When the Mn2O4B(10-1) surface [P2_1/c] (outermost layer Mn2O3B, subsurface O, from the bulk band edges) is calculated with HSE06 hybrid DFT, the VBM depth below vacuum is 5.6 eV. When N on O's site in LuYO2(O2) [Cm] (site 2a at 0.59 0 0.78) is calculated with HSE06 hybrid DFT, the (3+/2+) thermodynamic transition level above the valence band edge is 0.44 eV, the (3+/2+) thermodynamic transition level below the conduction band edge is 5.41 eV, the (2+/+) thermodynamic transition level above the valence band edge is 0.73 eV, the (2+/+) thermodynamic transition level below the conduction band edge is 5.12 eV, the (+/0) thermodynamic transition level above the valence band edge is 2.11 eV and the (+/0) thermodynamic transition level below the conduction band edge is 3.75 eV. We ran r2SCAN with HSE06 band edges on interstitial Cs in Cs3ZnH5 [I4/mcm] (in equilibrium with the phases into which the crystal would decompose) and found that its E_form at the VBM (q = +1) is -0.84 eV and its E_form at the VBM (q = 0) is 2.77 eV. When the TaTi3C4(201) surface [Cmmm] (outermost layer TaTi3C4, subsurface TaTi3C4) is calculated with r2SCAN meta-GGA, the work function φ is 4.0 eV.